Calculated properties

| crystal | case | functional | remark | log10 of the rate constant of the reaction from the adsorbed state in s⁻¹ (400 °C) |
|---|---|---|---|---|
| OH-terminated amorphous SiO$_2$ (4.1 OH nm⁻²) | reaction O-H* + MoOF4 → O-MoOF3* + HF at a full inhibitor layer of acetic acid (bound by AcOH + OH* → C2H3O2* + H2O; 3.4 per nm²), less one molecule per cell,, 1.45 nm² cell, gas at 10 Pa | transition-state theory on HSE06-D3(BJ)//r2SCAN+rVV10 | not checked against measurements; one patch of a glass that a learned potential made; the slab has a lower form; with estimated vibrations | 5.3 |